Simulation summary

We ran rVV10 on S4Se4Sn2TiZr (C2/m, no. 12) and found that its E_form is -0.81 eV atom⁻¹.